Calculated properties

YbReN3 (C2/c)
functional: r2SCAN shifted to the HSE06 gap
theoretical energy difference ΔE (absorption onset minus band gap): 0.03 eV
direct absorption edge (α = 10 μm⁻¹): 0.88 eV
α_direct at λ = 589 nm: 30 per μm
ideal solar cell efficiency η (thickness L = 0.5 μm, direct absorption): 24.5 %

C8H9N3O (P-1)
functional: r2SCAN+rVV10 shifted to the HSE06 gap
theoretical energy difference ΔE (absorption onset minus band gap): 0.06 eV
direct absorption edge (α = 10 μm⁻¹): 3.06 eV
α_direct at λ = 589 nm: 0.00 per μm
ideal solar cell efficiency η (thickness L = 0.5 μm, direct absorption): 3.7 %

RbCuHfSe2S (Cmcm)
functional: r2SCAN shifted to the HSE06 gap
theoretical energy difference ΔE (absorption onset minus band gap): 0.05 eV
direct absorption edge (α = 10 μm⁻¹): 2.55 eV
α_direct at λ = 589 nm: 4.0 per μm
ideal solar cell efficiency η (thickness L = 0.5 μm, direct absorption): 31.2 %

YbBr3 (R-3)
functional: r2SCAN+rVV10 shifted to the HSE06 gap
theoretical energy difference ΔE (absorption onset minus band gap): 0.04 eV
direct absorption edge (α = 10 μm⁻¹): 2.64 eV
α_direct at λ = 589 nm: 0.00 per μm
ideal solar cell efficiency η (thickness L = 0.5 μm, direct absorption): 11.8 %